DFT results

crystal, symmetry, system, method, remark, result
Ta3WS6, R3, -, MS-PBEl, -, electronic density of states near the Fermi level (within about 0.2 eV) 0.549 states/eV per atom
Pd4AuIn, C2/m, +0.8% biaxial strain in the (001) plane, GGA-PBEsol, -, electronic density of states near the Fermi level (within about 0.2 eV) 0.498 states/eV per atom; strain energy per atom 1.113 meV atom⁻¹; average in-plane stress (σ_xx + σ_yy)/2 (tensile > 0) 1.527 GPa
Sc₄As₃S, Cmmm, -, BEEF-vdW, -, electronic density of states near the Fermi level (within about 0.2 eV) 0.258 states/eV per atom
ordered MgIn₀.₇₅Ga₀.₂₅, P4/mmm, -, LDA (VWN), -, electronic density of states near the Fermi level (within about 0.2 eV) 0.362 states/eV per atom
Ni₂SnSb (nickel tin antimonide), P6̄m2, +2.25% (112̄0) biaxial strain, LAK, -, electronic density of states near the Fermi level (within about 0.2 eV) 0.528 states/eV per atom; mean Fermi velocity ⟨v_F⟩ 6.133 10⁵ m/s; strain energy per atom 9.291 meV atom⁻¹; average in-plane stress (σ_xx + σ_yy)/2 (tensile > 0) 3.300 GPa
V7Rh, I4/mmm, -, rMS-RPBEl, -, electronic density of states near the Fermi level (within about 0.2 eV) 0.904 states/eV per atom
Ba₃Ga₄Ge₂ (barium gallium germanide), C2/m, -0.75% (001) biaxial strain, GGA-PBEsol, -, electronic density of states near the Fermi level (within about 0.2 eV) 0.460 states/eV per atom; strain energy per atom 1.070 meV atom⁻¹; average in-plane stress (σ_xx + σ_yy)/2 (tensile > 0) -0.809 GPa
NaPdSb, P63/mmc, -, GGA-PBEsol, doubtful, electronic density of states near the Fermi level (within about 0.2 eV) 0.490 states/eV per atom
Ti₂IrSi₂ (titanium iridium silicide), P4/mbm, -, TM, -, electronic density of states near the Fermi level (within about 0.2 eV) 0.504 states/eV per atom
W2MoPt, R-3m, -, BEEF-vdW, -, electronic density of states near the Fermi level (within about 0.2 eV) 0.862 states/eV per atom; mean Fermi velocity ⟨v_F⟩ 4.183 10⁵ m/s
intermetallic HfMnCoPt, Pmmm, -, r²SCAN, doubtful: it relaxed to a cell whose proportions differ from the given one's by over 8%, electronic density of states near the Fermi level (within about 0.2 eV) 0.457 states/eV per atom; mean Fermi velocity ⟨v_F⟩ 4.747 10⁵ m/s; spin polarization near the Fermi level 35.13 %; Hill shear modulus 73.08 GPa; Young's modulus (Voigt–Reuss–Hill average) 190.4 GPa; maximum spin magnetic moment on a single atom 3.958 μB
ZrCoNi, Cmcm, -, r²SCAN, -, electronic density of states near the Fermi level (within about 0.2 eV) 0.813 states/eV per atom; Hill shear modulus 56.75 GPa; Young's modulus (Voigt–Reuss–Hill average) 154.3 GPa; Poisson's ratio from the Hill-averaged bulk and shear moduli 0.359; longitudinal sound velocity v_l (polycrystalline) 5.585 km s⁻¹; polycrystalline transverse sound velocity 2.619 km s⁻¹
Ba2Cu4In3Ga, P-4m2, -, DFT-LDA, doubtful, electronic density of states near the Fermi level (within about 0.2 eV) 0.629 states/eV per atom
intermetallic Fe₄CuPd₂Ni, P4/mmm, -, GGA-PBEsol, -, electronic density of states near the Fermi level (within about 0.2 eV) 0.679 states/eV per atom; spin polarization near the Fermi level -52.85 %; maximum spin magnetic moment on a single atom 2.734 μB; spin-orbit-induced magnetic anisotropy energy (positive for an easy axis) 0.129 meV atom⁻¹; magnetocrystalline anisotropy energy density (positive for an easy axis) 1.694 MJ/m³; orbital contribution to the magnetic moment of the most magnetic element 0.064 μB
Nb2MoNi, Fm-3m, -, r²SCAN, "doubtful: the cells may be in different spin or electronic states, so their differences needn't come from the stated change", electronic density of states near the Fermi level (within about 0.2 eV) 1.172 states/eV per atom; mean Fermi velocity ⟨v_F⟩ 3.275 10⁵ m/s; Hill shear modulus 61.35 GPa; Young's modulus (Voigt–Reuss–Hill average) 167.6 GPa; elastic tensor component C11 269.1 GPa; elastic tensor component C12 178.2 GPa
Ba₂CuO₃ (barium copper oxide), Immm, "(001) biaxial strain, ε_∥ = -2.4%, ε_⊥ = 0", DFT-LDA, -, electronic density of states near the Fermi level (within about 0.2 eV) 0.117 states/eV per atom
TaCoGe₂ (tantalum cobalt germanide), P4/nmm, lattice parameters set to HfCoGe₂ values, vdW-DF2, -, electronic density of states near the Fermi level (within about 0.2 eV) 0.730 states/eV per atom
BaAuAgGe₂ (barium gold silver germanide), I4̄m2, -, rSCAN, -, electronic density of states near the Fermi level (within about 0.2 eV) 0.345 states/eV per atom
intermetallic Ti₅Ir, C2/m, -, HSE, -, electronic density of states near the Fermi level (within about 0.2 eV) 0.973 states/eV per atom
intermetallic Pd₄Cd₃Al, I4/mmm, -, BLYP, -, electronic density of states near the Fermi level (within about 0.2 eV) 0.383 states/eV per atom
MgHfNbC, P2/m, -, HSE, -, electronic density of states near the Fermi level (within about 0.2 eV) 0.473 states/eV per atom; Hill shear modulus 62.80 GPa; Young's modulus (Voigt–Reuss–Hill average) 156.5 GPa; Poisson's ratio from the Hill-averaged bulk and shear moduli 0.246; longitudinal sound velocity v_l (polycrystalline) 4.968 km s⁻¹; polycrystalline transverse sound velocity 2.883 km s⁻¹
delta-AuSn, P6₃/mmc, +0.75% [0001] uniaxial strain, LAK, -, "electronic density of states near the Fermi level (within about 0.2 eV) 0.332 states/eV per atom; mean Fermi velocity ⟨v_F⟩ 11.95 10⁵ m/s; strain energy per atom 0.391 meV atom⁻¹; σ (uniaxial, tension positive) 0.533 GPa"
LaNiRuGe2, P4/nmm, -, vdW-DF, -, electronic density of states near the Fermi level (within about 0.2 eV) 0.554 states/eV per atom
ZnGeAs₂, P4̄m2, -, GGA-PBEsol, -, electronic density of states near the Fermi level (within about 0.2 eV) 0.063 states/eV per atom; Hill shear modulus 37.27 GPa; Young's modulus (Voigt–Reuss–Hill average) 94.60 GPa; elastic tensor component C11 120.2 GPa; elastic tensor component C12 32.68 GPa; elastic tensor component C13 51.23 GPa
Sn₃S₂Te₄, P3m1, +4.5% [112̄0] uniaxial strain, DFT-LDA, -, electronic density of states near the Fermi level (within about 0.2 eV) 0.519 states/eV per atom
intermetallic FeCo₂Ga, Fm3̄m, "(001) biaxial strain, ε_∥ = +1.6%, ε_⊥ = 0", mBEEF, -, electronic density of states near the Fermi level (within about 0.2 eV) 0.471 states/eV per atom; mean Fermi velocity ⟨v_F⟩ 4.115 10⁵ m/s; spin polarization near the Fermi level -15.23 %; maximum spin magnetic moment on a single atom 2.888 μB; strain energy per atom 8.100 meV atom⁻¹; average in-plane stress (σ_xx + σ_yy)/2 (tensile > 0) 6.529 GPa
Nb3Ru4Sn, R-3m, -, DFT-LDA, "doubtful: the average over energy may be far from the value at the Fermi level itself, and can even change the other way", electronic density of states near the Fermi level (within about 0.2 eV) 1.215 states/eV per atom
intermetallic U₂NiZnSn₂, P6̄m2, +1% (0001) biaxial strain, GGA-PBEsol, -, electronic density of states near the Fermi level (within about 0.2 eV) 1.355 states/eV per atom; spin polarization near the Fermi level 29.58 %; strain energy per atom 1.091 meV atom⁻¹; average in-plane stress (σ_xx + σ_yy)/2 (tensile > 0) 1.321 GPa
PdZn2Al, P63/mmc, -, GGA-PBEsol, -, electronic density of states near the Fermi level (within about 0.2 eV) 0.235 states/eV per atom
Ni₂Se₃ (nickel selenide), R3̄, -, DFT-LDA, -, electronic density of states near the Fermi level (within about 0.2 eV) 0.557 states/eV per atom
Ni₄TiSi₃ (nickel titanium silicide), Cmm2, -, WC, -, electronic density of states near the Fermi level (within about 0.2 eV) 0.396 states/eV per atom
intermetallic TaAg₈, I4/mmm, +0.8% (001) biaxial strain, HSE, -, electronic density of states near the Fermi level (within about 0.2 eV) 0.508 states/eV per atom